DFT results

antifluorite CMg2 was studied in r²SCAN+rVV10, where its D_calc equals 2.54 g/cm³, its formation energy with respect to competing phases equals 153 meV atom⁻¹ and its cohesive energy equals 3.63 eV/atom. As measured, it has a density of 2.503 g/cm³ (cubic). AsFeTi [Pnma, no. 62] was studied in r2SCAN, where its formation enthalpy equals -0.67 eV/atom. Within r2SCAN, Re4Os5Pd [Cm] (no spin) is found to have a modulus of rigidity of 224 GPa and an E-modulus of 563 GPa. Within r²SCAN+rVV10, B3NaO5 [C2221, no. 20] is found to have a D_calc of 2.62 g/cm³, a formation energy with respect to competing phases of 24 meV atom⁻¹ and a cohesive energy of 6.37 eV/atom. When (Na2O)0.25(B2O3)0.75 (alloy, amorphous) is measured, the density is 2.266 g/cm³ (annealed glass, batch composition, Archimedes in kerosene). Within HISS, C3CaCl2 [P-3m1, no. 164] is found to have a band gap calculated with HISS of 0.10 eV and a calculated HISS minimum direct gap minus fundamental gap of 0.00 eV. Within PBE, CsBaCl3 [P213] is found to have a net magnetic moment μ of 0.00 Bohr magnetons per atom. FePS4 [C2/m, no. 12] was studied in r²SCAN+rVV10, where its formation enthalpy equals -0.35 eV/atom. Within r2SCAN, CdHoNi4 [F-43m, no. 216] is found to have a formation enthalpy of -0.34 eV/atom. Within PBEsol+U+V (U and V by linear response), CuFe3O6 [Pc, no. 7] (element: Fe) is found to have an energy gap at the PBEsol+U+V level of 0.99 eV. TlAgS [C2/m] was studied in optB86b-vdW, where its calculated minimum direct band gap equals 0.87 eV. Within PBE, B10Mg3W2 [Cmmm, no. 65] is found to have a V/N of 8.9 Å³ per atom. Within r2SCAN, Nd2O4Zn [Pmm2, no. 25] (remark: 4f moments left out) is found to have a net magnetic moment μ of 0.00 Bohr magnetons per atom.